compound, symmetry, system, functional, remark, result
"methylated amorphous SiO2 (a model of SiOCH), with 2.8 Si-CH3 and 1.4 OH per nm²", -, "Mo(CO)6 adsorbed, 1.45 nm² cell", transition-state theory on rev-vdW-DF2//r2SCAN+rVV10, not checked against measurements; one patch of a glass that a learned potential made; the slab may have a lower form, log10 of the rate constant of molecular desorption in s⁻¹ (150 °C) 12.3
abstraction reaction VCl4 + H → VCl3 + HCl in the gas phase, -, -, r2SCAN-D4//ωB97X-D3(BJ), the same calculation in ωB97M-V missed its lab check on transition metals' reaction enthalpies, reaction enthalpy at 298 K -95.2 kJ/mol
gaseous MnOBr⁻, -, "sextet, anion of: bromooxomanganese", ωB97X-D3(BJ), -, Hirshfeld charge on the Mn atom 0.14 e; Hirshfeld charge on the O atom -0.67 e; Hirshfeld charge on the Br atom -0.47 e; Hirshfeld spin population on the Mn atom 4.65; Hirshfeld spin population on the O atom 0.25; Hirshfeld spin population on the Br atom 0.10
*SiClF → *SiF + *Cl on C54-TiSi2(111) (Si-terminated), -, -, harmonic transition-state theory on optB88-vdW//rev-vdW-DF2, the same calculation in rev-vdW-DF2 missed its lab check on barriers; the saddle has no imaginary mode on a rigid slab; the surface itself rearranges, "log10 of the forward rate constant in s⁻¹ (200 °C) 6.2; log10 of the forward rate constant in s⁻¹ (300 °C) 7.3; log10 of the forward rate constant in s⁻¹ (400 °C) 8.0; log10 of the backward rate constant in s⁻¹ (300 °C, per site at unit coverages) 10.6"
cubic Ge, "Fd-3m, #227", "four-layer ABAB-stacked (hexagonal) inclusion on (111), for the two interfaces together", LDA on r2SCAN geometries, not checked against measurements, fault energy 151 mJ/m²
Ca-doped monoclinic Hf0.5Zr0.5O2 (P21/c) with Ca on 3.12% of cation sites and charge-compensating vacancies on 1.56% of O sites, -, "epitaxially strained to the (001) plane of the polar phase at -1% biaxial strain, in its own lowest-energy orientation, single Zr16Hf15CaO63 SQS", PBEsol, not checked against measurements, "mean static permittivity (at fixed strain) 18.7; static permittivity normal to the film (at fixed strain, with its long axis along the film's normal and its twofold axis in the film's plane) 15.9; mean optical permittivity 5.09; lowest principal static permittivity (at fixed strain) 15.6; middle principal static permittivity (at fixed strain) 19.9; highest principal static permittivity (at fixed strain) 20.6"
rutile TiO2–HfO2 with (001) superlattice ordering, -, "2 + 2 cation planes per period, cell relaxed to zero stress, I-4", r2SCAN+rVV10, not checked against measurements; functionals give different space groups, effective coordination number of Hf 6; largest displacement of Hf from its ideal site 0.03 Å; largest displacement of O from its ideal site 0.09 Å
layered hexagonal (held flat) Al0.75Sc0.25N with In on 8.33% of the cation sites, -, "stress-free, one quasi-random Al32Sc12In4N48 cell", LDA, not checked against measurements, energy relative to the wurtzite phase 107.1 meV per formula unit
hydroxylated m-ZrO2(-111) surface (4.5 bridging OH/nm²), -, "reaction C4H12NOSi* + H2 → C4H13NOSi + H* at a full inhibitor layer of bis(dimethylamino)dimethylsilane (bound by SiMe2(NMe2)2 + H* → SiC4H12N* + C2H7N; 2.3 per nm²), at a gas pressure of 10 Pa, in a 1.33 nm² simulation cell", transition-state theory on ωB97M-V//r2SCAN+rVV10, r2SCAN+rVV10 missed its lab check on layers' densities and losses; a higher saddle may lie on the way; other bonds change too; with estimated vibrations, "log10 of the net rate per site in s⁻¹, ignoring competing reactions (150 °C) -24.5; log10 of the net rate per site in s⁻¹, ignoring competing reactions (250 °C) -18.1; log10 of the net rate per site in s⁻¹, ignoring competing reactions (350 °C) -13.7; log10 of the net rate per site in s⁻¹, ignoring competing reactions (450 °C) -10.8"
gas-phase ion-pair formation e⁻ + InHEt2 → InHEt⁺ + C2H5⁻ + e⁻, -, -, B2GP-PLYP-D3(BJ)//ωB97X-D3(BJ), not checked against measurements, thermochemical threshold energy at 0 K 8.84 eV
"aqueous conversion of [Ni(C3H2O4)(OH)(H2O)3]⁻ (octahedral, triplet, ligand bound by 2 carboxyl O) to [Ni(C3H2O4)(OH)(H2O)4]⁻ (octahedral, triplet, ligand bound by 1 carboxyl O)", -, "balanced by liquid water; ligand, in any protonation state: malonate", PBE0-D3(BJ)/SMD//B3LYP-D4 with no outer waters, not checked against measurements, standard Gibbs energy change at 25 °C 10.4 kJ/mol
"clean (010)-oriented NiSi surface (Pnma convention, b shorter than a and c)", -, "I atom (bonded to Si of the surface) of reacted SiH2I2 (split into SiH2 (on Ni and Si), I (on Ni) and I (on Si)), at a coverage of 0.89/nm²", PBEsol ΔSCF on r2SCAN+rVV10 geometries, "its lab check passed, but had no case like this; the thin slab distorts; the surface is metastable, as it has a lower form; other products may be lower", "core-level I 3d5/2 binding energy (from the Fermi level, calibrated to one measured line) 619.28 eV"
gaseous Nb(SH), -, name: (sulfanyl)niobium, B2GP-PLYP-D3(BJ)//ωB97X-D3(BJ), not checked against measurements; spin-contaminated, vertical electron affinity 0.81 eV
reaction CHCHCHC* → CHCHC* + CH* on Ru/Si-terminated CsCl-type RuSi(110), -, -, optB88-vdW//rev-vdW-DF2, not checked against measurements, reaction energy (each species adsorbed separately) 0.23 eV
Mo filling a single Rh vacancy 0.5 Å beneath the MnP-type RhSi(011) surface with Si termination, -, "crystal axes b, a, c in order of increasing length", BEEF-vdW on rescaled rev-vdW-DF2 geometries, the same calculation in rev-vdW-DF2 missed its lab check on pure metals, "substitution energy (Mo taken from solid Mo, Rh returned to solid Rh) 2.17 eV; segregation energy (from the like site 3.3 Å deep, negative if this site is favored) 0.32 eV"
the gas-phase reaction RhCl3 + SiH4 → RhHCl2 + SiH3Cl, -, -, ωB97M-V//PBE0-D3(BJ), "not checked against measurements; unsure, as CCSD(T) disagrees; a ground state's spin is unsure", reaction enthalpy at 298 K -104.5 kJ/mol; Gibbs energy of reaction at 298 K and 1 bar -112 kJ/mol; Gibbs energy of reaction at 500 K and 1 bar -117 kJ/mol; Gibbs energy of reaction at 700 K and 1 bar -123 kJ/mol
orthorhombic In2Au2Ba, "Pnma, #62", "relaxed using the r2SCAN functional, b the shortest axis and c the longest", PBEsol + Boltzmann transport with a constant mean free path, the same calculation in r2SCAN missed its lab check; so anisotropic that a polycrystal's value can lie far from the mean, ordinary weak-field Hall coefficient at 295 K (negative if electron-like) (field along a) 0.572 ×10⁻¹⁰ m³/C; ordinary weak-field Hall coefficient at 295 K (negative if electron-like) (field along b) 6.52 ×10⁻¹⁰ m³/C; ordinary weak-field Hall coefficient at 295 K (negative if electron-like) (field along c) 2.00 ×10⁻¹⁰ m³/C; ordinary weak-field Hall coefficient at 295 K (negative if electron-like) (averaged over directions) 3.03 ×10⁻¹⁰ m³/C
gaseous SbEt2⁻, -, "singlet, anion of: diethylantimony", ωB97X-D3(BJ), -, zero-point energy 3.516 eV
free-standing (101) slab of polar orthorhombic (Pca21) HfO2 with 8 cation layers, -, "c as the polar axis, negative surface decorated with H⁺ and positive surface with OH⁻, 3 of each per 1×2 cell of area 73 Å²", r2SCAN+rVV10, the same calculation in HSE06 missed its lab check; sensitive to the arrangement of H; the k-mesh can miss a band edge, "ionisation energy (from the bulk band edge, polarization's positive face) 6.62 eV; ionisation energy (from the bulk band edge, polarization's negative face) 5.79 eV"
Te + Au system (two neutral atoms in free space), -, "lowest electronic state found, classical scattering, repulsive part of the potential, Te projectile on a stationary Au target, lab-frame energy", scalar-relativistic r2SCAN, not checked against measurements, nuclear stopping cross section (at 165 eV) 453 eV Å²; nuclear stopping cross section (at 494 eV) 911 eV Å²; nuclear stopping cross section (at 1648 eV) 1770 eV Å²; nuclear stopping cross section (at 4943 eV) 2980 eV Å²
the gas-phase ligand exchange Ti(CH3)Cl3 + BH3 → TiHCl3 + BH2CH3, -, -, ωB97X-D3(BJ), -, reaction entropy at 298 K and 1 bar 21.8 J/(mol K); zero-point contribution to the reaction enthalpy 2.9 kJ/mol
h-BN, -, bismuth atom occupying a boron lattice site, DD-RSH-CAM, -, highest stable charge 1 e; lowest stable charge -2 e
single Ir atom on free-standing ML 1H-MoS2 with one empty S column, -, "as adsorbed, periodic sheet model with 79 atoms", r2SCAN+rVV10, -, highest filled level relative to the vacuum (on the atom's side) -5.57 eV; lowest empty level relative to the vacuum (on the atom's side) -4.84 eV
CHOH(ads) → CH(ads) + OH(ads) on hexagonal MoSi2(10-11) (Si termination), -, -, harmonic transition-state theory on rev-vdW-DF2, this method missed its lab check on barriers, "log10 of the forward rate constant in s⁻¹ (200 °C) 9.4; log10 of the forward rate constant in s⁻¹ (300 °C) 10.0; log10 of the forward rate constant in s⁻¹ (400 °C) 10.4; log10 of the backward rate constant in s⁻¹ (300 °C, per site at unit coverages) -3.3"
MgCp2 adsorbed on bare α-Al2O3(0001), -, "coverage 0.73 per nm², intact", HSE06-D3//r2SCAN+rVV10, "not checked against measurements; partly dissociated, with a bond stretched by over 18%", adsorption energy (negative if bound) -3.95 eV
"Sc-doped layered hexagonal AlN (27.1% of cation sites, layers held flat)", -, "in-plane lattice fixed to that of wurtzite (0001) at +1% biaxial strain, one Al35Sc13N48 special quasirandom structure", LDA, not checked against measurements, lattice constant a 3.243 Å; lattice constant c 4.358 Å
bare Ru(0001), -, "reaction Ta(NtBu)(NMe2)3 → Ta(NtBu)(NMe2)2* + NMe2* (Ta(NtBu)(NMe2)3 = (tert-butylimido)tris(dimethylamido)tantalum) at a full inhibitor layer of aniline (bound by aniline → C6H6N* + ½ H2; 1.9 per nm²), 1.57 nm² cell", r2SCAN+rVV10, not checked against measurements, reaction energy (from the separated reactants to the adsorbed products) -0.95 eV
cubic Ir, "Fm-3m, #225", "self-supporting film (orientation (110), thickness 0.68 nm), 5 atomic layers thick, top surface covered by an ordered fluorine overlayer at 9.5 atoms nm⁻², T = 300 K, current ∥ [1-10]", PBEsol + non-self-consistent spin-orbit coupling on rescaled r2SCAN geometries, not checked against measurements; functionals differ widely on its moments, ballistic conductance per width (Fermi level shifted by -0.2 eV) 10.8 G₀/nm; ballistic conductance per width (Fermi level shifted by -0.1 eV) 10.6 G₀/nm; ballistic conductance per width (Fermi level shifted by +0.1 eV) 11.6 G₀/nm; ballistic conductance per width (Fermi level shifted by +0.2 eV) 10.6 G₀/nm
gaseous Cu(OH)(Me-amd)⁻, -, "rearranged, anion of: (N,N'-dimethylacetamidinato)(hydroxo)copper", ωB97M-V//ωB97X-D3(BJ), -, ground-state spin multiplicity 1
"polar orthorhombic (Pca21) HfO2 with Al on 12.5% of the cation sites, Ge on 6.25% of the cation sites and compensating vacancies on 3.12% of the O sites", -, "stress-free, one quasi-random Hf26Al4Ge2O62 cell, single domain, axis 1 the long one and 3 along the polarization as counted from fluorite", r2SCAN, not checked against measurements; the polar phase is strongly distorted, elastic constant C11 262 GPa; elastic constant C22 371 GPa; elastic constant C33 371 GPa; elastic constant C23 131 GPa; elastic constant C13 82 GPa; elastic constant C12 115 GPa
gas-phase ion-pair formation e⁻ + SiMe(NC4H8) → SiMe⁻ + NC4H8⁺ (rearranged) + e⁻, -, ligand: pyrrolidino, r2SCAN-D4//ωB97X-D3(BJ), not checked against measurements, thermochemical threshold energy at 0 K 8.14 eV
gas-phase reaction SnH3(SH) → SnH3 + SH, -, -, a collision-limit estimate on ωB97M(2)//PBE0-D3(BJ), not checked against measurements, log10 of an upper bound on the high-pressure rate constant in s⁻¹ (200 °C) -17.1; log10 of an upper bound on the high-pressure rate constant in s⁻¹ (300 °C) -11.2; log10 of an upper bound on the high-pressure rate constant in s⁻¹ (400 °C) -7.1